DFT results

tetragonal Sr$_5$Cu$_2$O$_8$ [#139] was studied in r²SCAN, where its strongest infrared line equals 536 cm-1, its strongest infrared line's intensity equals 2631 km/mol, its total infrared intensity equals 7210 km/mol and its highest polar longitudinal frequency equals 605 cm-1.
Within PBEsol+U, monoclinic AgRhF$_5$ [#15] is found to have a strongest infrared line of 557 cm-1, a strongest infrared line's intensity of 617 km/mol, a total infrared intensity of 1752 km/mol and a highest polar longitudinal frequency of 672 cm-1.
Within r²SCAN, Sr2DySbO6 [P21/c] is found to have a strongest infrared line of 352 cm-1, a strongest infrared line's intensity of 980 km/mol, a total infrared intensity of 7693 km/mol and a highest polar longitudinal frequency of 716 cm-1.
orthorhombic ZnInON [#26] was studied in r²SCAN, where its strongest infrared line equals 386 cm-1, its strongest infrared line's intensity equals 655 km/mol, its total infrared intensity equals 2904 km/mol and its highest polar longitudinal frequency equals 667 cm-1.